Compound; Space group; Method; Volume per atom [Å3/atom]
NaBeP; Pnma; r2SCAN+rVV10; 14.6